formula & space group & theory & result \\
\hline
AlZr$_{4}$N$_{3}$ & P6$_{3}$/mmc & r2SCAN & average Bader charge of Al -0.93 e; average Bader charge of Zr 1.70 e; average Bader charge of N -1.96 e \\
RbCo$_{2}$As$_{2}$ & I4/mmm & r2SCAN & Im ε$_{inter}$ at ħω = 3 eV 6.8; Im ε$_{inter}$ at ħω = 5 eV 6.3 \\